Simulation summary

Within r2SCAN, tetragonal Zr4CuAl in I422, No. 97 is found to have a bulk modulus B of 109 GPa.
FeB2O4 in P-1 was studied in r²SCAN+U, where its bulk modulus B equals 177 GPa.
orthorhombic Er6Ni2Sn in Immm, No. 71 was studied in r2SCAN, where its bulk modulus B equals 64 GPa.
Within r2SCAN, triclinic Sc4Ga4O11 in P1, No. 1 is found to have a bulk modulus B of 136 GPa.
rhombohedral BiSbTe3 in R3m, No. 160 was studied in r²SCAN+rVV10, where its bulk modulus B equals 30 GPa.
Within r2SCAN, SrCaZn in P4/nmm is found to have a bulk modulus B of 22 GPa.
Within r²SCAN+U, triclinic Li3Ti2V3O10 in P-1, No. 2 is found to have a bulk modulus B of 100 GPa.
ZrTaC2 in R-3m was studied in PBEsol, where its bulk modulus B equals 290 GPa.
trigonal La3Bi2Se in P-3m1, No. 164 was studied in r2SCAN, where its bulk modulus B equals 57 GPa.
Within r2SCAN, Cs2NiCl5 in P4/mmm is found to have a bulk modulus B of 14 GPa.
orthorhombic Pd2SnBi in Pmmn, No. 59 was studied in r²SCAN+rVV10, where its bulk modulus B equals 113 GPa.
Within r2SCAN, orthorhombic Y2InSe in Cmcm, No. 63 is found to have a bulk modulus B of 71 GPa.
orthorhombic Lu3Te4 in Cmmm, No. 65 was studied in r2SCAN, where its bulk modulus B equals 49 GPa.
Within r²SCAN+rVV10, AuTl2Bi in Cmcm is found to have a bulk modulus B of 42 GPa.
Within r2SCAN, hexagonal Ba3SrNb2O9 in P6_3/m, No. 176 is found to have a bulk modulus B of 90 GPa.
Cu23Ag17 in P1 was studied in r2SCAN, where its bulk modulus B equals 127 GPa.